Calculated properties

cubic Rh₆Ti₂B (space group Fm3̄m) / r²SCAN / bulk modulus 251 GPa
triclinic MoTa₈Zn₇O₂₈ (space group P1) / r²SCAN / volume 12.6 Å³/atom
cubic Ru₄Cu₃NaO₁₂ (space group Im3̄), (100) facet / r²SCAN / adsorption energy of O by r2SCAN 1.28 eV / adsorption energy of OOH by r2SCAN 2.80 eV / adsorption energy of O less that of OOH by r2SCAN -1.52 eV
n = 3 Ruddlesden–Popper Ti₃Sr₄O₁₀, In substitutional on Ti / the study of a defect (r²SCAN, against HSE06's band edges, with one trapped carrier's self-interaction removed) / defect's formation energy in mid-gap, under the growth that favours it 0.73 eV
tetragonal Ta₂La₃P₂N₄ (space group I4/mmm) / r²SCAN / bulk modulus 137 GPa
Mg16HfSn7Ge8P32 (space group I-4), (103) surface / r²SCAN (remark: may be polar) / surface energy 0.88 J/m2
monoclinic ZrSc₄O (space group C2/c), (711̄) facet / r²SCAN+rVV10 / work function 3.02 eV
orthorhombic Pd₄La₃P₄ (space group Immm), (107) facet / r²SCAN / work function 3.46 eV
trigonal Sn₄Zr₈CN₃ (space group P3̄m1), vacancy: N1 / r²SCAN, with the LDA for the positron / positron lifetime in the perfect crystal 155 ps / share of the positron within 2 Å of the missing N1 22 %
tetragonal indium monosulfide (space group I4/mmm), Li interstitial / the study of a defect (r²SCAN, against HSE06's band edges) / defect's formation energy in mid-gap, under the growth that favours it 1.12 eV / interstitial's formation energy in mid-gap, from its element -0.98 eV
orthorhombic Ta₂CuS₄ (space group Pmc2₁) / r²SCAN / formation energy -1.09 eV/atom
tetragonal Ti₂Si (space group I4/mcm), (312) facet / LDA / surface energy 2.54 J/m2
monoclinic RhY₂Si₂ (space group C2/m), (010) facet / r²SCAN+rVV10 / work function 3.86 eV
monoclinic In₂ZnAg₂S₅ (space group Cm) / r²SCAN / computed least direct gap 0.61 eV
orthorhombic Rh₁₄Ra₅B₁₀ (space group Fmmm) / r²SCAN / density 10.28 g/cm³ / energy above competing phases 58 meV/atom / cohesive energy 5.38 eV/atom / states at Fermi level 0.22 per eV per atom
Cu3Si2 (space group R-3m), (01-15) surface / the study of adsorption in HSE06+D4 (starting from r²SCAN's structures) / adsorption energy of COOH by HSE06+D4 -0.84 eV / adsorption energy of COOH less that of HCOO by HSE06+D4 0.99 eV / adsorption energy of HCOO by HSE06+D4 -1.83 eV